Calculated properties

regular Si-O bond near the interface of amorphous SiO2 on β-Ga2O3(-201), 1.7 Å into the amorphous SiO2 from interface 1, total charge 0, reaction: Si-O + HF → Si-F + H-O by RPBE (remark: one path at one site in one model; the bonds that change differ from those named; an end point may not be fully relaxed; the top is that of the reactants' approach, before the bond breaks; not checked against measurements) → TS energy referenced to the separated reactants, neutral site and gas-phase HF 1.41 eV